Calculated properties

We ran PBEsol on the (112̄0) facet of KTiS₂ in No. 160 (3.5 Å thick film) (remark: doubtful: the cell's symmetry or starting geometry may have kept it from a lower structure) and found that its calculated band gap is 0.00 eV.
When the (1 0 0) facet of Ag₂AlBSe₄ in No. 82 (5.8 Å thick film) is calculated with r²SCAN, the calculated band gap is 1.71 eV.
We ran r²SCAN on the (0 1 0) facet of In₅P₂Sb₃ in No. 71 (5.8 Å thick film) and found that its calculated band gap is 0.00 eV.
We ran HISS on VRh₄Pt₄ in No. 139 and found that its calculated band gap is 0.00 eV.
When Zn₂GeTe₄ in No. 121 is calculated with HSE06, the calculated band gap is 1.35 eV.
When the (001) surface of ScIrAl2 in Cmcm (7.0 Å film) is calculated with HSE06, the calculated band gap is 0.00 eV.
When the (101) surface of Ca4SnP in P4/mmm (16.4 Å film) is calculated with HISS+SOC, the calculated band gap is 0.00 eV.
When BiAs₃Se₃O₄ in No. 38 is calculated with PBEsol+D3(BJ), the calculated band gap is 0.00 eV.
When Mg₄CdHgSe₆ in No. 1 is calculated with HSE12, the calculated band gap is 2.78 eV.
We ran HSE06 on the (10-10) surface of Ti2CSb in P63/mmc (8.3 Å film) and found that its calculated band gap is 0.00 eV.
When LaScPt₂Ge₂ in No. 164 is calculated with WC, the calculated band gap is 0.00 eV.
When Cu2VSeS3 in Cm is calculated with MS0, the calculated band gap is 0.00 eV.